Computed values

LaRu2BGe2 (space group P4/mmm) / HSE / calculated bandgap 0.00 eV
orthorhombic TaWV2S8 (space group Pmm2), under biaxial strain of +0.8% in the (010) plane / r2SCAN+D3(BJ) / net spin moment 0.22 Bohr magnetons per atom
SrCu2 (space group Fd-3m) / revTPSS / average volume per atom 18.9 A^3/atom
scheelite-type yttrium vanadate (space group I41/a) / HSEsol / lowest optical-branch frequency at the BZ center (negative for an imaginary mode) 155.8 cm^-1
monoclinic BeZn3Se4 (space group Pm), under biaxial strain of +0.8% in the (010) plane / r2SCAN0 / calculated smallest valence-to-conduction band gap at the same k-point 3.834 eV
rhombohedral InGa5As6 (space group R3) / MS-PBEl / conduction-band effective mass 0.02 m0
trigonal ZrSi2Ge3 (space group P3m1) / r²SCAN / lowest optical-branch frequency at the BZ center (negative for an imaginary mode) -30.01 cm^-1
CsLiSeO4 (space group F-43m) / GGA-PBEsol / VRH shear modulus G 13.96 GPa / E_Hill 37.04 GPa / stiffness matrix element C11 45.99 GPa / stiffness matrix element C12 30.44 GPa / stiffness matrix element C44 20.66 GPa
δ-gallium monoselenide, uniaxial ε_[11-20] = +2%, ε_⊥ = 0 / r2SCAN+D3(BJ) / strain energy 3.054 meV/atom / σ_uniaxial (tensile > 0) 1.949 GPa
orthorhombic ZrTaSi2Te2 (space group Imma) / SCAN+rVV10 / D(E) averaged from about 0.4 eV below to about 0.4 eV above E_F 0.303 states/eV per atom / energy of mixing ΔE_mix (reference states: TaSiTe and ZrSiTe, both in space group P4/nmm) 11.09 meV/atom
hcp elemental cadmium, uniaxial strain ε = -0.75% along [11-20] / r²SCAN (remark: doubtful: the k-mesh, or the interpolation on it, may be too coarse) / strain energy -0.117 meV/atom / σ_uniaxial (tensile > 0) -0.172 GPa
monoclinic In2Al4As3PSb2 (space group C2) / HSE / ΔH_f -0.42 eV/atom